DFT results

Crystal & Space group & Method & θ$_D$ from the mean sound velocity [K] \\
\hline
K4AuBr2Cl & P2/m & GGA-PBEsol & 156.1 \\